Computed values

Within DFT-r2SCAN, a neutral vacancy on the bismuth sublattice in SrAgBiSe3 [P21/m] (24-atom cell, from the pure elements) is found to have a formation enthalpy of 3.3 eV.

Within DFT-HSE06, wolframite-type nickel molybdate(0 0 1) (7.3 Å film) (remark: not the ground state) is found to have a magnetic moment of 0.3 μ_B/atom.

Within DFT-PBEsol, Co2CuPtNi3 [P-1] is found to have an average DOS within approximately ±0.4 eV of the Fermi level of 1.181 states/eV per atom, a spin polarization near EF of -58.04 %, a largest on-site spin moment of 1.772 μ_B and a ΔE_mix vs. C2/m Co2Pt2Ni3 and C2/m Co2Cu2Ni3 of -3.014 meV per atom.

Within DFT-r2SCAN, a neutral calcium-on-palladium antisite defect in Ca2RhPdN [P4/mmm] (40-atom cell, from the pure elements) is found to have a formation enthalpy of 0.8 eV.